Calculated properties

BKS (force field) predicts that stishovite (SiO2) [P42/mnm] (-3.6% uniaxial strain along [110]) has an elastic strain energy of 21.60 meV/atom and a uniaxial stress σ (positive in tension) of -26.16 GPa.

PBEsol gives MgZn<sub>2</sub>O<sub>3</sub> [Cm] (biaxially strained by +2.4% in the (100) plane) a volume per atom of 12.1 Å³/atom.

PBE gives V2MoP12 [C2/c] a largest on-site spin moment of 0.930 Bohr magnetons.

PBE gives HfVCd [I4mm] (remark: doubtful: it includes the strain energy of another functional's geometry) a formation energy of 0.16 eV atom⁻¹.

SevenNet-l3i5+D3(BJ) (machine-learned potential) gives CuTaO<sub>3</sub> [R-3c] a formation energy of -2.00 eV atom⁻¹.

r2SCAN predicts that ordered PbCd<sub>1.5</sub>Zn<sub>0.5</sub>Se<sub>3</sub> [P4/mmm] (under 1.5 GPa) has a DOS near E<sub>F</sub> (about ±0.4 eV) of 0.116 states/eV per atom.

PBE+D4 gives spinel CuAl<sub>5</sub>S<sub>8</sub> a frequency of the lowest Γ-point optical mode (negative values denote imaginary frequencies) of 123.6 1/cm.

HSE06 gives LuAl<sub>3</sub>C<sub>3</sub> [P6<sub>3</sub>/mmc] a calculated electronic band gap of 0.72 eV.

TPSS gives ordered Sn<sub>0.5</sub>Si<sub>0.5</sub>S<sub>2</sub> [P2] (remark: doubtful) an average electron effective mass of 1.70 m₀.

PBE+D3 predicts that In2AlAs3 [P3m1] has a formation energy of -0.31 eV atom⁻¹.

PBE+D3(BJ) predicts that TiPtS<sub>2</sub>Se<sub>2</sub> [P-3m1] (constrained to the SnPtS<sub>2</sub>Se<sub>2</sub> lattice) has a mean nearest-neighbour (NN) spacing of 2.510 Å and an average distance from the Ti site to its 6 nearest neighbors of 2.594 Å.

PBE predicts that Na5MnO4 [Pmn21] (spins ferromagnetic) has an a of 7.835 Å, a unit-cell parameter b of 6.051 Å, a c of 5.864 Å, a mass density of 2.794 g/cm³ and a mean nearest-neighbour (NN) spacing of 2.110 Å.